Computed values

Li2Sc2STe3 [C2]
functional: DD-r2SCANH
calculated minimum direct energy gap: 3.324 eV

Rb2Ag2SeTe [P-6m2], under biaxial strain of -2% in the (10-10) plane
functional: hybrid DFT (HSE06)
calculated minimum direct energy gap: 0.651 eV
total energy per atom referenced to zero strain: 3.993 meV per atom
mean in-plane stress (negative in compression): -1.006 GPa

MgHgZn2Se4 [P-4m2], under biaxial strain of -4.5% in the (001) plane, other dimensions fixed
functional: r2SCAN50
calculated minimum direct energy gap: 4.337 eV

cubic Cu3N, +3% strain applied along the [111] axis
functional: CAM-B3LYP
calculated minimum direct energy gap: 4.200 eV
total energy per atom referenced to zero strain: 2.516 meV per atom
σ (uniaxial, tension positive): 1.953 GPa
experiment: Cu3N (Pm-3m): smallest direct gap 1.77 eV (direct Tauc gap, N-rich film sputtered in N2+Ar at 3.5 Pa, surface oxidised, transmission)

InAl3Sb4 [P-43m]
functional: DFT-PBEsol
calculated minimum direct energy gap: 0.912 eV

CaAg2S2 [P-3m1]
functional: DFT-PBEsol
calculated minimum direct energy gap: 0.768 eV

ZnCu2Cl4 [I-42m], at 16 GPa
functional: HSE12s
calculated minimum direct energy gap: 3.827 eV

Hf3S4Se2 [Cm]
functional: optB88-vdW
calculated minimum direct energy gap: 1.007 eV

RbYS2 [P63/mmc]
functional: hybrid DFT (HSE06)
calculated minimum direct energy gap: 4.071 eV

wurtzite BeO
functional: HISS
calculated minimum direct energy gap: 11.00 eV
experiment: band gap 10.5 eV

bcc SF6 [Im-3m]
functional: HSE06+D3
calculated minimum direct energy gap: 9.320 eV

KRb2VO4 [I-42m], under 2.5 GPa
functional: BLYP
calculated minimum direct energy gap: 3.943 eV